Computed values

At the DFT-LDA level, CaK₂H₂Cl₂ in P4/mmm, no. 123 shows an effective mass of electrons of 0.80 mₑ.